{"formula": "Mn1 O1 Te1", "sg": "Imm2", "case": "(001)-plane biaxial strain: -2%", "xc": "MACE-MPA-0 (machine-learned potential)", "V/N [A^3/atom]": 24}
{"formula": "Si2CO6", "sg": "C2", "xc": "PBE", "V/N [A^3/atom]": 11}
{"formula": "C2 Si2 Sn1 Ta1", "sg": "P3m1", "xc": "rVV10", "V/N [A^3/atom]": 15}
{"formula": "S1 Se1 Sn1", "sg": "P6₃mc", "xc": "PBE+D3(BJ)", "V/N [A^3/atom]": 23}
{"formula": "InCu₃O₂ (indium copper oxide)", "sg": "R-3m", "case": "(0001)-plane biaxial strain: +0.8%", "xc": "PBEsol", "V/N [A^3/atom]": 16}
{"formula": "As3 In4 P1", "sg": "Cmm2", "case": "(100)-plane biaxial strain: +2.4%", "xc": "GFN1-xTB (tight binding)", "V/N [A^3/atom]": 28}
{"formula": "In2GaAlO6", "sg": "R3", "case": "+0.8% biaxial strain in the (0001) plane", "xc": "MACE-MPA-0 (machine-learned potential)", "V/N [A^3/atom]": 11}
{"formula": "GaSb (gallium antimonide)", "sg": "P4/mmm", "xc": "PET-MAD-S 1.6 (machine-learned potential)", "remark": "doubtful: it relaxed to a cell whose proportions differ from the given one's by over 8%", "V/N [A^3/atom]": 24}
{"formula": "GaAl₃O₆ (gallium aluminum oxide)", "sg": "R-3", "case": "(0001)-plane biaxial strain: -2%", "xc": "PBEsol", "V/N [A^3/atom]": 9}
{"formula": "Sr₂TiTaO₆ (strontium titanium tantalum oxide)", "sg": "P4/mmm", "xc": "PBEsol", "V/N [A^3/atom]": 12}
{"formula": "PtPdNi₂Si₄ (platinum palladium nickel silicide)", "sg": "Pm", "xc": "PBE", "V/N [A^3/atom]": 14}
{"formula": "MnCo2Ge", "sg": "Fm-3m", "xc": "PBE", "V/N [A^3/atom]": 12}
{"formula": "VW₂MoS₈ (vanadium tungsten molybdenum sulfide)", "sg": "P3m1", "case": "1.5 GPa", "xc": "PBE+D3(BJ)", "V/N [A^3/atom]": 17}
{"formula": "W-Mo compound WMo₃", "sg": "P4/mmm", "case": "(001)-plane biaxial strain: +0.75%", "xc": "PBEsol", "V/N [A^3/atom]": 16}
{"formula": "Pb₂RuTiO₆ (lead ruthenium titanium oxide)", "sg": "I4/m", "xc": "SevenNet-0 (machine-learned potential)", "V/N [A^3/atom]": 13}
{"formula": "Ga3AlO6", "sg": "Cm", "case": "+1.6% uniaxial strain along [010]", "xc": "PBE", "V/N [A^3/atom]": 11}